At the HSE06 level, Si2SeCl2 (space group Cmcm) shows a theoretical least direct gap of 1.40 eV.
According to r2SCAN, BaN6 (space group R-3m) has a density of 2.89 g/cm³, an energy above competing phases of 123 meV/atom and a cohesive energy of 4.57 eV/atom. Experimentally, BaN6 (P21/m) has a density of 3.22 g/cm³.
According to r2SCAN, the (122) facet of CdAg3Mg2La3 (space group Amm2) has a surface energy of 0.9 J/m2.
According to PBEsol, ReLuB4 (space group Cmmm) has a net magnetic moment of 0.0 μB/atom.